[HSE06-D3(BJ)//r2SCAN+rVV10] α-AlF₃(011̄2) at the hexacoordinated surface site, reaction Al(C2H5)2* + F* → Al vacancy + AlF(C2H5)2(g) at a top Al atom (originally bonded to 6 F), in-plane supercell area: 1.92 nm2 (remark: not checked against measurements; a state may be metastable): desorption energy of the volatile etch product = 3.74 eV